First-principles data

Calculations on the (100) surface of SrSnS2 (P21/m) (12.6 Å film) with r2SCAN+D3(BJ)-ATM yield a surface formation energy of 0.5 J/m².
With DFT (PBEsol), we obtain for MgAg₂GeTe₄(100) surface (I-42m, No. 121) (12.7 Å slab) a surface formation energy of 0.4 J/m².
With MACE-MPA-0 (machine-learned potential), we obtain for SrMgAg₂Zn₂(11-20) surface (P-3m1, No. 164) (6.8 Å slab) a surface formation energy of 0.7 J/m².
With LAK, we obtain for lithium chloride(110) surface (F-43m, No. 216) (7.7 Å slab) (remark: doubtful: it includes the strain energy of another functional's geometry) a surface formation energy of 0.3 J/m².
With DFT (PBEsol), we obtain for KTlO₂(11-20) surface (R-3m, No. 166) (8.6 Å slab) a surface formation energy of 0.6 J/m².
With BLYP, we obtain for Pt₃Ag₅(110) surface (P4/mmm, No. 123) (7.9 Å slab) (remark: doubtful: it includes the strain energy of another functional's geometry) a surface formation energy of 0.8 J/m².
Calculations on the (311) surface of L12 TiCo3 (Pm-3m) (6.4 Å film) with MEAM (force field) yield a surface formation energy of 2.7 J/m².
With r2SCAN+SOC, we obtain for the (001) surface of ScGe (Pnma) (8.1 Å film) a surface formation energy of 1.7 J/m².
Calculations on the (101) surface of Sc2GaSn3 (I41/amd) (8.2 Å film) with optPBE-vdW (remark: doubtful: it includes the strain energy of another functional's geometry) yield a surface formation energy of 1.0 J/m².
With DFT-LDA, we obtain for ScIn₂N₃(10-10) surface (P-3m1, No. 164) (11.3 Å slab) (remark: doubtful: it includes the strain energy of another functional's geometry) a surface formation energy of 2.7 J/m².
Calculations on FeCoNi₄(110) surface (Pmm2, No. 25) (8.0 Å slab) with HSE06 hybrid DFT (remark: doubtful: it includes the strain energy of another functional's geometry) yield a surface formation energy of 1.7 J/m².
With DFT (PBEsol), we obtain for MgWRh₂(110) surface (P4/mmm, No. 123) (4.0 Å slab) a surface formation energy of 2.4 J/m².